Computed values

| formula | symmetry | case | method | remark | anisotropic ¹⁸³W hyperfine coupling constant b (A∥ = a + 2b) [MHz] |
|---|---|---|---|---|---|
| monoclinic hafnia | P21/c | W replacing Hf adjacent to Sn replacing Hf, charge -1, spin 1/2, about C1 symmetry, nucleus: W with 7 O at 2.03 to 2.18 Å, part of the defect and with the most spin | r2SCAN on HSE06 geometries | transition-metal guests' couplings missed their lab check; this charge is never the stable one; may be spin-contaminated; the orbital term is left out, and may be large; the isotropic part lacks core polarization; in a test radical the isotropic part was over 25% off the all-electron value | 15.7 |
| HfZrO4 | Pc | Al on Zr's site next to W on Hf's site, polar orthorhombic phase, Hf and Zr in alternate (001) planes, charge -1, spin 1, about C1 symmetry, nucleus: W with 7 O at 2.02 to 2.27 Å, part of the defect and with the most spin | DD-PBE0 on HSE06 geometries | transition-metal guests' couplings missed their lab check; the orbital term is left out, and may be large; the isotropic part lacks core polarization | 8.85 |